With DFT (PBEsol), we obtain for B2 AuZn in Pm-3m (at 5 GPa) a calculated bandgap energy of 0.0 eV. Experiment gives AuZn (CsCl type, Pm-3m) at ambient pressure a band gap of 0 eV (a metal, no gap).
With DFT (LDA), we obtain for 211 MAX phase vanadium aluminium carbide a calculated bandgap energy of 0.0 eV. When it is measured, the band gap is 0 eV (MAX phase, a metal, no gap).
Calculations on cubic lithium iodide with DFT (PBE) yield a calculated bandgap energy of 4.2 eV. In experiments on it, the band gap is 6.0 eV.
With rVV10, we obtain for LiCdPS4 in I-4 a calculated bandgap energy of 2.7 eV.
With DFT (PBE), we obtain for magnesium zinc oxide (MgZnO2) in P-4m2 (-0.8% biaxial strain in the (100) plane) a calculated bandgap energy of 1.9 eV. Experimentally, Mg0.5Zn0.5O (alloy) has a band gap of 4.5 eV (film).
Calculations on rock-salt AgCl in Fm-3m (started as rocksalt) with GFN1-xTB (tight binding) yield a calculated bandgap energy of 1.9 eV. Experimentally, it has a band gap of 3.2 eV (indirect).
With PBE0@PBE, we obtain for cadmium palladium fluoride (CdPdF6) in R-3 a calculated bandgap energy of 4.8 eV.
With RPBE, we obtain for intermetallic RuMo in R-3m (on the lattice of RuNi) a calculated bandgap energy of 0.0 eV. Experiment gives unstrained Mo0.5Ru0.5 (alloy) a band gap of 0 eV (a metal, no gap).
Calculations on magnesium cadmium selenide (MgCdSe2) in P3m1 (on the lattice of MgZnSe2) with GLLB-SC yield a calculated bandgap energy of 3.0 eV.
With GW (G0W0@PBE), we obtain for indium aluminum antimonide (InAlSb2) in P3m1 a calculated bandgap energy of 1.0 eV.
With DFT (PBEsol), we obtain for lead(II) titanate in P4mm (+2.25% biaxial strain in the (001) plane) a calculated bandgap energy of 1.7 eV.
Calculations on NaCl-type scandium monoantimonide with DFT (LDA) yield a calculated bandgap energy of 0.0 eV.